{"compound": "cubic Laves phase HfW2", "method": "r2SCAN", "average surface energy of the equilibrium crystal shape [J m⁻²]": 3.27, "equilibrium crystal shape (ECS) flatness": 1, "Wulff shape elongation": 1, "sphericity of the equilibrium crystal shape": 0.98, "formation energy at a particle size of 5 nm [eV/atom]": 0.291}
{"compound": "rhombohedral silicon nitride", "space_group": "R-3, rhombohedral", "method": "r2SCAN", "remark": "with most of the surface rearranged", "average surface energy of the equilibrium crystal shape [J m⁻²]": 1.81, "percentage area of the main crystallographic form in the equilibrium habit [%]": 71, "equilibrium crystal shape (ECS) flatness": 1, "Wulff shape elongation": 1.6, "sphericity of the equilibrium crystal shape": 0.87, "formation energy at a particle size of 5 nm [eV/atom]": -0.979, "measured": "Si3N4 (phase not stated): mean surface energy 1.8 J/m² (powder, clean, not oxidised)"}
{"compound": "tetragonal lithium zirconium chloride", "space_group": "P4_2/mnm, tetragonal", "system": "face: (0 0 1)", "method": "r2SCAN+rVV10", "average surface energy of the equilibrium crystal shape [J m⁻²]": 0.21, "equilibrium crystal shape (ECS) flatness": 1, "Wulff shape elongation": 1.25, "sphericity of the equilibrium crystal shape": 0.91, "formation energy at a particle size of 5 nm [eV/atom]": -2.117, "contribution of {001} to the surface area of the equilibrium crystal shape (ECS) [%]": 9}
{"compound": "tetragonal BaRu2B2", "space_group": "I4/mmm, tetragonal", "system": "face: (0 0 1)", "method": "r2SCAN", "average surface energy of the equilibrium crystal shape [J m⁻²]": 1.27, "percentage area of the main crystallographic form in the equilibrium habit [%]": 40, "equilibrium crystal shape (ECS) flatness": 2.03, "Wulff shape elongation": 1, "sphericity of the equilibrium crystal shape": 0.86, "formation energy at a particle size of 5 nm [eV/atom]": -0.164}